Simulation summary

formula  space group  functional  resistivity times mean free path along worst axis [×10⁻¹⁶ Ω m²]  spin polarisation of current [%]
Nb₂VSe₂S₄  P3m1, trigonal  r²SCAN+rVV10  645  25